r2SCAN with HSE06 band edges gives the O self-interstitial in Ba₃V₂O₁₈P₄ (No. 2) a unpaired electrons (charge +2) of 0.00, a unpaired electrons (charge +1) of 1, a unpaired electrons (charge 0) of 0.00 and a unpaired electrons (charge -2) of 0.00.
r2SCAN with HSE06 band edges gives a vanadium-on-Zn antisite defect in BaZn₃V₂O₁₀H₂ (No. 166) (remark: By its imaginary polar vibration the perfect crystal would distort at 0 K, and these numbers are for the undistorted form) a unpaired electrons (charge +3) of 0.00, a unpaired electrons (charge +2) of 1, a unpaired electrons (charge +1) of 2, a unpaired electrons (charge 0) of 3 and a unpaired electrons (charge -1) of 4.
r2SCAN with HSE06 band edges gives a F-for-O substitution in V₂Ca₂O₇ (No. 12) (lattice site 4i, frac. coords [0.39, 0, 0.71]) (remark: further charges may be stable) a unpaired electrons (charge +1) of 0.00 and a unpaired electrons (charge 0) of 1.
r2SCAN with HSE06 band edges predicts that the O self-interstitial in Hf₃Ba₂O₈ (No. 12) (remark: further charges may be stable) has a unpaired electrons (charge 0) of 0.00, a unpaired electrons (charge -1) of 1 and a unpaired electrons (charge -2) of 0.00.
r2SCAN with HSE06 band edges predicts that a Cl-for-O substitution in stibiocolumbite (NbSbO₄) (4a (0.08, 0.7, 0.44)) (remark: further charges may be stable) has a unpaired electrons (charge +1) of 0.00 and a unpaired electrons (charge 0) of 1.
r2SCAN with HSE06 band edges gives an Yb-for-Mg substitution in akimotoite (MgSiO₃) (No. 148) a unpaired electrons (charge +2) of 2, a unpaired electrons (charge +1) of 1 and a unpaired electrons (charge 0) of 0.00.
r2SCAN with HSE06 band edges predicts that the O self-interstitial in La₂O₆S (No. 15) has a unpaired electrons (charge +2) of 0.00, a unpaired electrons (charge +1) of 1, a unpaired electrons (charge 0) of 0.00, a unpaired electrons (charge -1) of 1 and a unpaired electrons (charge -2) of 0.00.
r2SCAN with HSE06 band edges gives an interstitial H atom in Nb₂ZrZnO₈ (No. 3) a unpaired electrons (charge +1) of 0.00, a unpaired electrons (charge 0) of 1 and a unpaired electrons (charge -1) of 0.00.
r2SCAN with HSE06 band edges gives a Ba-for-Cs substitution in CsOH·2H₂O (No. 29) (4a (0.15, 0.4, 0.39)) (remark: further charges may be stable) a unpaired electrons (charge +1) of 0.00 and a unpaired electrons (charge 0) of 1.
r2SCAN with HSE06 band edges gives a Li-for-Ca substitution in Al₂Ca₃Si₃O₁₂ (No. 230) (remark: further charges may be stable) a unpaired electrons (charge 0) of 1 and a unpaired electrons (charge -1) of 0.00.
r2SCAN+rVV10 with HSE06 band edges predicts that a F-for-S substitution in YPSe₃S (No. 2) has a unpaired electrons (charge +1) of 0.00, a unpaired electrons (charge 0) of 1 and a unpaired electrons (charge -1) of 0.00.
r2SCAN with HSE06 band edges predicts that an O vacancy in rutile HfO₂ (remark: further charges may be stable) has a unpaired electrons (charge +2) of 0.00, a unpaired electrons (charge +1) of 1 and a unpaired electrons (charge 0) of 0.00.
r2SCAN with HSE06 band edges predicts that a Li vacancy in Al₃LiCs₂F₁₂ (No. 166) (remark: further charges may be stable) has a unpaired electrons (charge 0) of 1 and a unpaired electrons (charge -1) of 0.00.
r2SCAN with HSE06 band edges predicts that a P-for-S substitution in vysotskite (PdS) (No. 84) has a unpaired electrons (charge +1) of 0.00, a unpaired electrons (charge 0) of 1 and a unpaired electrons (charge -1) of 0.00.
r2SCAN with HSE06 band edges gives Sb vacancy in Ti2Ni2GaSb (I-42d) (remark: further charges may be stable) a unpaired electrons (charge +1) of 0.00 and a unpaired electrons (charge 0) of 1.
r2SCAN+rVV10 with HSE06 band edges predicts that interstitial Cu in K2Te (Fm-3m) has a unpaired electrons (charge +1) of 0.00, a unpaired electrons (charge 0) of 1 and a unpaired electrons (charge -1) of 0.00.
r2SCAN with HSE06 band edges gives an O vacancy in ordered Hf₀.₈₇₅Zr₀.₁₂₅O₂ (No. 2) (lattice site 2i, frac. coords [0.24, 0.95, 0.36]) (remark: further charges may be stable) a unpaired electrons (charge +2) of 0.00, a unpaired electrons (charge +1) of 1 and a unpaired electrons (charge 0) of 0.00.
r2SCAN with HSE06 band edges gives a Cl-for-O substitution in valentinite (Sb₂O₃) (atomic position 8e: 0.15, 0.06, 0.86) a unpaired electrons (charge +1) of 0.00, a unpaired electrons (charge 0) of 1 and a unpaired electrons (charge -1) of 0.00.
r2SCAN with HSE06 band edges predicts that an O-for-F substitution in orthorhombic BaF₂ (multiplicity 4, Wyckoff letter c, fractional position 0.36, 0.25, 0.43) has a unpaired electrons (charge +2) of 1, a unpaired electrons (charge 0) of 1 and a unpaired electrons (charge -1) of 0.00.
r2SCAN with HSE06 band edges gives a Nb-for-W substitution in WRb₂O₄ (No. 12) (remark: further charges may be stable) a unpaired electrons (charge +1) of 0.00, a unpaired electrons (charge 0) of 1 and a unpaired electrons (charge -1) of 0.00.
r2SCAN+rVV10 with HSE06 band edges predicts that a Se vacancy in In₂Se₂S (No. 109) has a unpaired electrons (charge +2) of 0.00, a unpaired electrons (charge 0) of 0.00, a unpaired electrons (charge -1) of 1 and a unpaired electrons (charge -2) of 0.00.
r2SCAN with HSE06 band edges predicts that interstitial H in YWN3 (C2/c) has a unpaired electrons (charge +1) of 0.00, a unpaired electrons (charge 0) of 1 and a unpaired electrons (charge -1) of 0.00.
r2SCAN+rVV10 with HSE06 band edges gives a Zr-for-Y substitution in CuYBaSe₃ (No. 63) (remark: further charges may be stable) a unpaired electrons (charge +1) of 0.00 and a unpaired electrons (charge 0) of 1.
r2SCAN+rVV10 with HSE06 band edges gives the Te self-interstitial in Be₂MgTe₃ (No. 9) a unpaired electrons (charge +2) of 0.00, a unpaired electrons (charge +1) of 1, a unpaired electrons (charge 0) of 0.00, a unpaired electrons (charge -1) of 1 and a unpaired electrons (charge -2) of 0.00.
r2SCAN+rVV10 with HSE06 band edges gives a Tl-on-Se antisite defect in Tl₃BSe₃ (No. 11) (atomic position 2e: 0.31, 0.25, 0.55) (remark: further charges may be stable) a unpaired electrons (charge +3) of 0.00, a unpaired electrons (charge +1) of 0.00 and a unpaired electrons (charge 0) of 1.
r2SCAN with HSE06 band edges gives an interstitial Mn atom in 4H-SiC (No. 186) (remark: further charges may be stable) a unpaired electrons (charge +2) of 1, a unpaired electrons (charge +1) of 0.00, a unpaired electrons (charge 0) of 3 and a unpaired electrons (charge -1) of 2.
r2SCAN with HSE06 band edges gives a Zr-for-Sc substitution in ReO3-type ScF₃ a unpaired electrons (charge +1) of 0.00 and a unpaired electrons (charge 0) of 1.
r2SCAN with HSE06 band edges gives a Sc-for-Zr substitution in ZrP₂O₇ (No. 58) (remark: further charges may be stable; The perfect crystal gains by a distortion that a defect or a carrier set off in another calculation, so it is probably unstable at 0 K, and these numbers are for the undistorted form) a unpaired electrons (charge 0) of 1 and a unpaired electrons (charge -1) of 0.00.
r2SCAN with HSE06 band edges gives a Ta vacancy in TaBiO₄ (No. 52) a unpaired electrons (charge -5) of 0.00.
r2SCAN with HSE06 band edges predicts that a Co-for-Zn substitution in ordered ZnTe₀.₁₂₅Se₀.₈₇₅ (No. 216) (atomic position 16e: 0.13, 0.13, 0.13) has a unpaired electrons (charge 0) of 3 and a unpaired electrons (charge -1) of 2.
r2SCAN with HSE06 band edges gives a N-for-O substitution in ZnMg₂O₃ (No. 164) (Wyckoff 2d, x = 1/3, y = 2/3, z = 0.83) a unpaired electrons (charge +2) of 3, a unpaired electrons (charge +1) of 2, a unpaired electrons (charge 0) of 1 and a unpaired electrons (charge -1) of 0.00.
r2SCAN with HSE06 band edges predicts that a Ge vacancy in Lu₂Ge₂O₇ (No. 2) (lattice site 2i, frac. coords [0.3, 0.33, 0.73]) (remark: further charges may be stable) has a unpaired electrons (charge -4) of 0.00.